First-principles data

Formula & Symmetry & Case & measured & Method & Remark & Result \\
\hline
B$_{4}$PAsSb$_{2}$ & I$\bar{4}$2m & neutral vacant Sb site, 32-atom cell & - & DFT-LDA & - & cell spin magnetic moment 0.956 Bohr magnetons; maximum spin magnetic moment on a single atom 0.036 Bohr magnetons \\
FeCo$_{3}$Pd$_{2}$(11$\bar{2}$0) slab & P$\bar{3}$m1 & 7.8 Å film & - & DFT (r2SCAN) & - & specific surface energy 1.95 J/m2 \\
Pt$_{4}$Ni$_{5}$PdCu$_{2}$ & I4mm & - & - & MACE-MPA-0 (machine-learned potential) & - & ΔH$_{f}$ -0.05 eV per atom \\
NiAgCu$_{2}$(100) slab & I4/mmm & 9.3 Å film & - & hybrid DFT (HSE06) & doubtful: it includes the strain energy of another functional's geometry & specific surface energy 1.33 J/m2 \\
ScPdIn5 & P4/mmm & Zr substituting for Sc, 1 in 4 & - & DFT (PBEsol) & - & substitution energy 0.54 eV \\
infinite-layer CaCuO$_{2}$ & - & Bi substituting for Ca, 1 in 8 & - & DFT (r2SCAN) & - & length of lattice vector a 3.862 Å; unit-cell parameter c 3.175 Å; avg. dopant–NN distance (8 neighbors) 2.496 Å; relative change in volume per atom 1.847 % \\
Cd$_{2}$SiO$_{4}$(001) slab & Fddd & 8.9 Å film & - & r2SCAN+D3(BJ)-ATM & doubtful: it includes the strain energy of another functional's geometry & specific surface energy 1.11 J/m2 \\
zinc-blende HgSe & F-43m & - & band gap 0.0 eV (zero-gap material) & M08-HX & - & calculated largest gap near E$_{F}$ 2.151 eV; calculated energy separation between the highest filled and lowest empty states 2.151 eV \\
SrCaNI & R3m & neutral vacant Sr site, 28-atom cell, from the pure elements & - & DFT (PBEsol) & - & formation energy 4.68 eV \\
IrPt$_{2}$Al$_{3}$ & Fmmm & Zn substituting for Al (next to 4 Al, 2 Ir and 6 Pt), 1 in 12 & - & hybrid DFT (HSE06) & - & substitution energy 0.80 eV \\
4H-Ge & P63/mmc & S substituting for Ge (site 1 of 2), 1 in 32 & - & PET-MAD-S 1.6 (machine-learned potential) & - & substitution energy 1.31 eV \\
Sc$_{4}$IrCoNi$_{2}$ & R$\bar{3}$m & - & - & MACE-MPA-0 (machine-learned potential) & - & volume 16.0 Å³ per atom \\